First-principles data

trigonal HfNbPtS6 (hafnium niobium platinum sulfide) (space group P3m1) | LDA | density of states within about 0.2 eV of the Fermi level: 0.295 states/eV per atom
trigonal Co2AlGe2 (cobalt aluminum germanide) (space group P-3m1), biaxially strained by +2% in the (0001) plane | SCAN | density of states within about 0.2 eV of the Fermi level: 0.361 states/eV per atom
tetragonal intermetallic Al2InGa (space group P4/mmm) | r2SCAN (remark: doubtful) | density of states within about 0.2 eV of the Fermi level: 0.381 states/eV per atom | mean Fermi velocity: 12.54 10⁵ m/s
tetragonal GeNi4Si (space group P4mm) | r²SCAN+rVV10 | density of states within about 0.2 eV of the Fermi level: 0.233 states/eV per atom